{"formula": "dissociation of adsorbed Al(C2H5)2Cl into adsorbed Al(C2H5)Cl and C2H5 on the Al-terminated (110) surface of D0₂₃ ZrAl3", "xc": "harmonic transition-state theory on RPBE//rev-vdW-DF2", "remark": "no saddle was found on the path", "log10 of the forward rate constant in s⁻¹ (200 °C)": 12.6, "log10 of the forward rate constant in s⁻¹ (300 °C)": 12.8, "log10 of the forward rate constant in s⁻¹ (400 °C)": 12.9, "log10 of the backward rate constant in s⁻¹ (300 °C, per site at unit coverages)": 9.1, "log10 of the reaction probability per collision from the gas (300 °C)": -1.2}
{"formula": "reaction SiHCl3* → SiHCl2* + Cl* on Si-terminated PtSi(011) (axes b < a < c) precovered with 3.8 CH3 per nm²", "case": "1.58 nm² cell", "xc": "harmonic transition-state theory on r2SCAN+rVV10//rev-vdW-DF2", "remark": "the same calculation in rev-vdW-DF2 missed its lab check on clean surfaces' barriers; the saddle is mainly another motion than the bond's breaking", "log10 of the forward rate constant in s⁻¹ (200 °C)": 6.7, "log10 of the forward rate constant in s⁻¹ (300 °C)": 7.6, "log10 of the forward rate constant in s⁻¹ (400 °C)": 8.2, "log10 of the backward rate constant in s⁻¹ (300 °C, per site at unit coverages)": -6.4, "log10 of the reaction probability per collision from the gas (300 °C, if the layer doesn't block it)": -4.2}
{"formula": "AlClI2* → AlI2* + Cl* on the Al-terminated NiAl(100) surface", "xc": "harmonic transition-state theory on RPBE//rev-vdW-DF2", "log10 of the forward rate constant in s⁻¹ (200 °C)": 7.2, "log10 of the forward rate constant in s⁻¹ (300 °C)": 8.2, "log10 of the forward rate constant in s⁻¹ (400 °C)": 9.0, "log10 of the reaction probability per collision from the gas (300 °C)": 0.0}
{"formula": "RhO(hfac)* -> Rh(hfac)* + O* on the Rh(211) surface", "case": "hfac: hexafluoroacetylacetonate", "xc": "harmonic transition-state theory on RPBE//rev-vdW-DF2", "log10 of the forward rate constant in s⁻¹ (200 °C)": 12.2, "log10 of the forward rate constant in s⁻¹ (300 °C)": 12.4, "log10 of the forward rate constant in s⁻¹ (400 °C)": 12.6, "log10 of the backward rate constant in s⁻¹ (300 °C, per site at unit coverages)": 8.9}
{"formula": "CH3OH* → CH3* + OH* on Ru(10-15) precovered with 8.9 O atoms/nm²", "case": "1.35 nm² cell", "xc": "harmonic transition-state theory on optB88-vdW//rev-vdW-DF2", "remark": "the same calculation in rev-vdW-DF2 missed its lab check on clean surfaces' barriers; the search may have missed a lower arrangement of the layer", "log10 of the forward rate constant in s⁻¹ (200 °C)": -4.3, "log10 of the forward rate constant in s⁻¹ (300 °C)": -1.2, "log10 of the forward rate constant in s⁻¹ (400 °C)": 0.9, "log10 of the reaction probability per collision from the gas (300 °C, if the layer doesn't block it)": -8.3}
{"formula": "the reaction SiClI* → SiI* + Cl* on Si-terminated HfSi(210) (axes b < c < a)", "xc": "harmonic transition-state theory on optB88-vdW//rev-vdW-DF2", "remark": "the same calculation in rev-vdW-DF2 missed its lab check on barriers", "log10 of the forward rate constant in s⁻¹ (200 °C)": 11.9, "log10 of the forward rate constant in s⁻¹ (300 °C)": 12.0, "log10 of the forward rate constant in s⁻¹ (400 °C)": 12.2, "log10 of the backward rate constant in s⁻¹ (300 °C, per site at unit coverages)": 9.3}
{"formula": "N2H4(ads) → NH2NH(ads) + H(ads) on Mo(321) at a CH2CHCH2 precoverage of 2.7 nm⁻²", "case": "1.11 nm² cell", "xc": "harmonic transition-state theory on rev-vdW-DF2", "remark": "this method missed its lab check on clean surfaces' barriers; the layer rearranges into a higher form than its reference, and a lower one may exist", "log10 of the forward rate constant in s⁻¹ (200 °C)": 9.9, "log10 of the forward rate constant in s⁻¹ (300 °C)": 10.4, "log10 of the forward rate constant in s⁻¹ (400 °C)": 10.7}
{"formula": "CH3CCHC(CH2)O* → CH2C(O)CHC* + CH3* on Al-terminated Ni2Al3(10-11)", "xc": "harmonic transition-state theory on r2SCAN+rVV10//rev-vdW-DF2", "remark": "the same calculation in rev-vdW-DF2 missed its lab check on barriers", "log10 of the forward rate constant in s⁻¹ (200 °C)": 3.4, "log10 of the forward rate constant in s⁻¹ (300 °C)": 5.2, "log10 of the forward rate constant in s⁻¹ (400 °C)": 6.4, "log10 of the backward rate constant in s⁻¹ (300 °C, per site at unit coverages)": -4.8}
{"formula": "elementary step CH2CHC* + O* → CHCHC* + OH* on Pt(111)", "xc": "harmonic transition-state theory on r2SCAN+rVV10//rev-vdW-DF2", "remark": "the same calculation in rev-vdW-DF2 missed its lab check on barriers", "log10 of the forward rate constant in s⁻¹ (200 °C, per site at unit coverages)": -1.4, "log10 of the forward rate constant in s⁻¹ (300 °C, per site at unit coverages)": 1.1, "log10 of the forward rate constant in s⁻¹ (400 °C, per site at unit coverages)": 2.9, "log10 of the backward rate constant in s⁻¹ (300 °C, per site at unit coverages)": 3.9}
{"formula": "reaction IrCp(CO)* → Ir(Cp)* + CO* on Ir(100)", "xc": "harmonic transition-state theory on rev-vdW-DF2", "remark": "this method missed its lab check on barriers; an adsorbate's ring lies on the surface, and has nearly left its metal; an earlier saddle may be higher", "log10 of the forward rate constant in s⁻¹ (200 °C)": 8.3, "log10 of the forward rate constant in s⁻¹ (300 °C)": 8.9, "log10 of the forward rate constant in s⁻¹ (400 °C)": 9.3}
{"formula": "reaction AlH2(Cp)* → AlH2* + (Cp)* on Al/Cu-terminated θ-CuAl2(101)", "xc": "harmonic transition-state theory on rev-vdW-DF2", "remark": "this method missed its lab check on barriers; no saddle was found on the path", "log10 of the forward rate constant in s⁻¹ (200 °C)": 7.0, "log10 of the forward rate constant in s⁻¹ (300 °C)": 8.2, "log10 of the forward rate constant in s⁻¹ (400 °C)": 9.0, "log10 of the backward rate constant in s⁻¹ (300 °C, per site at unit coverages)": 8.5, "log10 of the reaction probability per collision from the gas (300 °C)": 0.0}
{"formula": "reaction Ti(N(CH3)2)2Cl2* → Ti(N(CH3)2)Cl2* + N(CH3)2* on Al-terminated γ-TiAl(110) precovered with 5.8 C2H5 per nm²", "case": "1.37 nm² cell", "xc": "harmonic transition-state theory on r2SCAN+rVV10//rev-vdW-DF2", "remark": "the same calculation in rev-vdW-DF2 missed its lab check on clean surfaces' barriers; the surface itself rearranges; the energy of spin polarization is rev-vdW-DF2's; the layer rearranges into a higher form than its reference, and a lower one may exist; may include a further rebuilding of the surface; only an estimate, as no saddle converged; the slab's lower magnetic state isn't used; may be too fast, as any rise to the separated fragments isn't counted", "log10 of the forward rate constant in s⁻¹ (200 °C)": -23.5, "log10 of the forward rate constant in s⁻¹ (300 °C)": -17.5, "log10 of the forward rate constant in s⁻¹ (400 °C)": -13.3, "log10 of the reaction probability per collision from the gas (300 °C, if the layer doesn't block it)": -30.3}
{"formula": "the reaction HfNF3* + H* → HfNF2* + HF* on Hf/N-terminated HfN(100)", "xc": "harmonic transition-state theory on r2SCAN+rVV10//rev-vdW-DF2", "remark": "the same calculation in rev-vdW-DF2 missed its lab check on barriers; a much lower path may exist; the saddle is mainly another motion than the bond's breaking; a reactant or product has no intact minimum", "log10 of the forward rate constant in s⁻¹ (200 °C, per site at unit coverages)": -26.9, "log10 of the forward rate constant in s⁻¹ (300 °C, per site at unit coverages)": -19.7, "log10 of the forward rate constant in s⁻¹ (400 °C, per site at unit coverages)": -14.6}
{"formula": "the reaction CH3CH(CH3)O* → CH3CH(CH2)O* + H* on Si/Ti-terminated C54-TiSi2(131) (axes a < b < c)", "xc": "harmonic transition-state theory on rev-vdW-DF2", "remark": "this method missed its lab check on barriers", "log10 of the forward rate constant in s⁻¹ (200 °C)": -0.4, "log10 of the forward rate constant in s⁻¹ (300 °C)": 1.7, "log10 of the forward rate constant in s⁻¹ (400 °C)": 3.2, "log10 of the backward rate constant in s⁻¹ (300 °C, per site at unit coverages)": 3.3}
{"formula": "the reaction Ru(acac)2(CO)2* → Ru(acac)2(CO)* + CO* on Al-terminated RuAl(100) precovered with 2.5 CH3 per nm²", "case": "1.61 nm² cell, acac: acetylacetonate", "xc": "harmonic transition-state theory on rev-vdW-DF2", "remark": "this method missed its lab check on clean surfaces' barriers; may be too fast, as any rise to the separated fragments isn't counted", "log10 of the forward rate constant in s⁻¹ (200 °C)": 3.8, "log10 of the forward rate constant in s⁻¹ (300 °C)": 5.4, "log10 of the forward rate constant in s⁻¹ (400 °C)": 6.5}
{"formula": "the reaction cyclo[CH(SiI)CHCHCHCH]* → cyclo[CH(Si)CHCHCHCH]* + I* on Mo/Si-terminated tetragonal MoSi2(110)", "xc": "harmonic transition-state theory on r2SCAN+rVV10//rev-vdW-DF2", "remark": "the same calculation in rev-vdW-DF2 missed its lab check on barriers; no saddle, as the path falls straight to the products", "log10 of the forward rate constant in s⁻¹ (200 °C)": 10.1, "log10 of the forward rate constant in s⁻¹ (300 °C)": 10.8, "log10 of the forward rate constant in s⁻¹ (400 °C)": 11.3, "log10 of the backward rate constant in s⁻¹ (300 °C, per site at unit coverages)": 11.6}
{"formula": "the reaction cyclo[CH2CH2CH2CH2CH]* → cyclo[CH2CH2CH2CHCH]* + H* on Al/Cu-terminated η2-CuAl(001) (axes b < c < a)", "xc": "harmonic transition-state theory on optB88-vdW//rev-vdW-DF2", "remark": "the same calculation in rev-vdW-DF2 missed its lab check on barriers", "log10 of the forward rate constant in s⁻¹ (200 °C)": 2.4, "log10 of the forward rate constant in s⁻¹ (300 °C)": 4.3, "log10 of the forward rate constant in s⁻¹ (400 °C)": 5.6, "log10 of the backward rate constant in s⁻¹ (300 °C, per site at unit coverages)": 4.0}
{"formula": "reaction Rh(CO)* → Rh* + CO* on Si-terminated MnP-type RhSi(011) (axes b < a < c) precovered with 2.5 Cl per nm²", "case": "1.58 nm² cell", "xc": "harmonic transition-state theory on r2SCAN+rVV10//rev-vdW-DF2", "remark": "the same calculation in rev-vdW-DF2 missed its lab check on clean surfaces' barriers", "log10 of the forward rate constant in s⁻¹ (200 °C)": -3.7, "log10 of the forward rate constant in s⁻¹ (300 °C)": -0.9, "log10 of the forward rate constant in s⁻¹ (400 °C)": 1.1, "log10 of the backward rate constant in s⁻¹ (300 °C, per site at unit coverages)": 6.6}
{"formula": "reaction Ni(CH2CHCH2)(Cp)* → Ni(cyclo[CCHCHCHCH])(CH2CHCH2)* + H* on Ni/Si-terminated NiSi(111) precovered with 7.8 Ni per nm²", "case": "1.16 nm² cell", "xc": "harmonic transition-state theory on RPBE//rev-vdW-DF2", "remark": "an adsorbed state may be short-lived; may be too fast, as any rise to the separated fragments isn't counted", "log10 of the forward rate constant in s⁻¹ (200 °C)": 5.3, "log10 of the forward rate constant in s⁻¹ (300 °C)": 6.6, "log10 of the forward rate constant in s⁻¹ (400 °C)": 7.5}
{"formula": "the reaction Ti(CH3CH(CH3)O)3* → Ti(CH3CH(CH3)O)2* + CH3CH(CH3)O* on Si/Ti-terminated Ti5Si3(0001)", "xc": "harmonic transition-state theory on rev-vdW-DF2", "remark": "this method missed its lab check on barriers; the program warned about an electronic state", "log10 of the forward rate constant in s⁻¹ (200 °C)": 7.4, "log10 of the forward rate constant in s⁻¹ (300 °C)": 8.4, "log10 of the forward rate constant in s⁻¹ (400 °C)": 9.1, "log10 of the backward rate constant in s⁻¹ (300 °C, per site at unit coverages)": 1.6}
{"formula": "the reaction IrCl(CO)3* → IrCl(CO)2* + CO* on Al/Ir-terminated IrAl(110) precovered with 2.0 CH3CH(CH2)CH3 per nm²", "case": "1.02 nm² cell", "xc": "harmonic transition-state theory on optB88-vdW//rev-vdW-DF2", "remark": "the same calculation in rev-vdW-DF2 missed its lab check on clean surfaces' barriers; a bond is so stretched that an adsorbate may be little more than its pieces; an adsorbed state may be short-lived; it may split as it lands; may be too fast, as any rise to the separated fragments isn't counted; further bonds break past the saddle", "log10 of the forward rate constant in s⁻¹ (200 °C)": 9.4, "log10 of the forward rate constant in s⁻¹ (300 °C)": 10.0, "log10 of the forward rate constant in s⁻¹ (400 °C)": 10.5}
{"formula": "the reaction Ni(CH2CHCH2)2* → Ni(CH2CHCH2)(CH2CHCH)* + H* on Si-terminated NiSi2(111) precovered with 5.2 CH2CHCH2 per nm²", "case": "1.15 nm² cell", "xc": "harmonic transition-state theory on rev-vdW-DF2", "remark": "this method missed its lab check on clean surfaces' barriers; the surface itself rearranges; it may split as it lands; the layer has a lower arrangement that the search missed; the layer rearranges into a higher form than its reference, and a lower one may exist; the search may have missed a lower arrangement of the layer; may be too fast, as any rise to the separated fragments isn't counted", "log10 of the forward rate constant in s⁻¹ (200 °C)": -7.8, "log10 of the forward rate constant in s⁻¹ (300 °C)": -4.7, "log10 of the forward rate constant in s⁻¹ (400 °C)": -2.5}
{"formula": "SiH2I2* → SiH2I* + I* on Co/Si-terminated CoSi(100) with 1.3 iPr-amd per nm²", "case": "1.56 nm² cell, iPr-amd: N,N'-diisopropylacetamidinate", "xc": "harmonic transition-state theory on rev-vdW-DF2", "remark": "this method missed its lab check on clean surfaces' barriers", "log10 of the forward rate constant in s⁻¹ (200 °C)": 6.5, "log10 of the forward rate constant in s⁻¹ (300 °C)": 7.6, "log10 of the forward rate constant in s⁻¹ (400 °C)": 8.4, "log10 of the backward rate constant in s⁻¹ (300 °C, per site at unit coverages)": -1.9, "log10 of the reaction probability per collision from the gas (300 °C, if the layer doesn't block it)": 0.0}
{"formula": "bond-breaking step that turns adsorbed SiHF into adsorbed SiH plus fluorine adatom on Co/Si-terminated CoSi2(110)", "xc": "harmonic transition-state theory on r2SCAN+rVV10//rev-vdW-DF2", "remark": "the same calculation in rev-vdW-DF2 missed its lab check on barriers", "log10 of the forward rate constant in s⁻¹ (200 °C)": 5.0, "log10 of the forward rate constant in s⁻¹ (300 °C)": 6.3, "log10 of the forward rate constant in s⁻¹ (400 °C)": 7.2, "log10 of the backward rate constant in s⁻¹ (300 °C, per site at unit coverages)": 2.9}